{"compound": "rhombohedral TaNb6C7", "space_group": "R-3m", "method": "vdW-DF-C09", "remark": "doubtful: it includes the strain energy of another functional's geometry", "formation energy per atom [eV per atom]": -0.70}
{"compound": "Cs2RbTaO8", "space_group": "I-42m", "method": "r²SCAN", "formation energy per atom [eV per atom]": -1.56}
{"compound": "tetragonal SrCaTa2O6", "space_group": "I-42m", "method": "r²SCAN", "remark": "doubtful: it includes the strain energy of another functional's geometry", "formation energy per atom [eV per atom]": -3.11}
{"compound": "tetragonal ZrNbCN", "space_group": "P4mm", "system": "P4mm order with 17% unlike pairs", "method": "PET-OMAD-S (machine-learned potential)", "formation energy per atom [eV per atom]": -1.20}
{"compound": "cubic In2NiAg", "space_group": "F-43m", "method": "r²SCAN", "formation energy per atom [eV per atom]": 0.20}
{"compound": "wurtzite SiGe", "space_group": "P63mc", "method": "GGA-PBEsol", "formation energy per atom [eV per atom]": 0.04}
{"compound": "CoMnCS", "space_group": "Pmn21", "method": "r²SCAN", "remark": "doubtful: it includes the strain energy of another functional's geometry", "formation energy per atom [eV per atom]": 0.11}
{"compound": "monoclinic CuInTe2", "space_group": "C2/m", "observed": "CuInTe2 (I-42d): formation enthalpy = -107.1 kJ/mol", "method": "PET-OMAD-S (machine-learned potential)", "formation energy per atom [eV per atom]": -0.12}
{"compound": "cubic Ti2Ga6C", "space_group": "Fm-3m", "method": "DFT-LDA", "remark": "doubtful: it includes the strain energy of another functional's geometry", "formation energy per atom [eV per atom]": 0.24}
{"compound": "rhombohedral Cd2OSe", "space_group": "R-3m", "method": "revPBE", "formation energy per atom [eV per atom]": -0.62}
{"compound": "HfZrSe4", "space_group": "Pc", "method": "SevenNet-0 (machine-learned potential)", "formation energy per atom [eV per atom]": -1.21}
{"compound": "tetragonal BiInO2Se", "space_group": "I4mm", "method": "DFT-LDA", "formation energy per atom [eV per atom]": -1.20}
{"compound": "orthorhombic BaPbPBr", "space_group": "Pmm2", "method": "r²SCAN", "formation energy per atom [eV per atom]": -0.97}
{"compound": "orthorhombic In2GaAs3", "space_group": "Imm2", "method": "PET-OMAD-S+D3(BJ) (machine-learned potential)", "formation energy per atom [eV per atom]": -0.16}
{"compound": "orthorhombic Mo2GeSi3", "space_group": "Amm2", "method": "SevenNet-0 (machine-learned potential)", "formation energy per atom [eV per atom]": -0.46}
{"compound": "tetragonal InAgO", "space_group": "P4/mmm", "method": "GGA-PBE", "formation energy per atom [eV per atom]": -0.22}
{"compound": "HfZrN2", "space_group": "P4/mmm", "method": "SevenNet-0 (machine-learned potential)", "formation energy per atom [eV per atom]": -1.75}
{"compound": "PbAl2TiO6", "space_group": "P4/mmm", "method": "DFT-LDA", "remark": "doubtful: it includes the strain energy of another functional's geometry", "formation energy per atom [eV per atom]": -2.52}
{"compound": "orthorhombic Al4P3As", "space_group": "Amm2", "method": "DFT-LDA", "formation energy per atom [eV per atom]": -0.57}
{"compound": "rhombohedral BaTiO3", "observed": "BaTiO3 (P4mm): formation enthalpy = -1659.8 kJ/mol (298 K)", "method": "r²SCAN", "formation energy per atom [eV per atom]": -3.46}
{"compound": "orthorhombic Ni2FeCo", "space_group": "Pmm2", "method": "PET-OMat-S (machine-learned potential)", "formation energy per atom [eV per atom]": -0.01}
{"compound": "monoclinic BaCaSi4", "space_group": "P2/m", "method": "WC", "formation energy per atom [eV per atom]": -0.45}
{"compound": "monoclinic La4NiO7", "space_group": "C2/m", "method": "PBE+U", "formation energy per atom [eV per atom]": -3.36}
{"compound": "monoclinic InGaAlN3", "space_group": "Cm", "method": "PET-OMAD-S (machine-learned potential)", "formation energy per atom [eV per atom]": -0.67}
{"compound": "orthorhombic Dy5Ni2Cd4", "space_group": "Pbam", "method": "GGA-PBE", "formation energy per atom [eV per atom]": -0.40}
{"compound": "Ti2HfCN2", "space_group": "Imm2", "method": "DFT-LDA", "remark": "doubtful: it includes the strain energy of another functional's geometry", "formation energy per atom [eV per atom]": -1.74}
{"compound": "monoclinic CuAlAs2P2", "space_group": "C2", "method": "MACE-MPA-0 (machine-learned potential)", "formation energy per atom [eV per atom]": -0.04}
{"compound": "monoclinic AgHgAsS3", "space_group": "Cc", "method": "r2SCAN+rVV10", "remark": "doubtful: it includes the strain energy of another functional's geometry", "formation energy per atom [eV per atom]": -0.22}
{"compound": "tetragonal InCuO", "space_group": "P4222", "method": "r²SCAN", "formation energy per atom [eV per atom]": -0.51}
{"compound": "monoclinic SnGe3Se4", "space_group": "Cc", "method": "PET-OMat-S (machine-learned potential)", "remark": "doubtful: it includes the strain energy of another functional's geometry", "formation energy per atom [eV per atom]": -0.27}
{"compound": "trigonal InGaAs2", "space_group": "P3m1", "method": "MACE-MPA-0+D3(BJ) (machine-learned potential)", "formation energy per atom [eV per atom]": -0.22}
{"compound": "Sr2HfZrO6", "space_group": "Pmna", "method": "MACE-MPA-0 (machine-learned potential)", "formation energy per atom [eV per atom]": -3.48}